Calculations on monoclinic copper aluminum telluride CuAl5Te8 in No. 5 (300 K) with r²SCAN+rVV10 yield a cutoff frequency for 50% of the phonon heat transport of 35 cm⁻¹ and a cutoff frequency for 90% of the phonon heat transport of 74 cm⁻¹. Calculations on alpha-MnSO4 (600 K) with r²SCAN+U yield a cutoff frequency for 50% of the phonon heat transport of 77 cm⁻¹ and a cutoff frequency for 90% of the phonon heat transport of 222 cm⁻¹. Calculations on orthorhombic Ga2GeO4 in No. 40 (300 K) with r2SCAN yield a cutoff frequency for 50% of the phonon heat transport of 49 cm⁻¹ and a cutoff frequency for 90% of the phonon heat transport of 118 cm⁻¹. With r²SCAN+rVV10, we obtain for cubic Y-Au-Bi compound Y3Au3Bi4 in No. 220 (300 K) a cutoff frequency for 50% of the phonon heat transport of 23 cm⁻¹ and a cutoff frequency for 90% of the phonon heat transport of 52 cm⁻¹.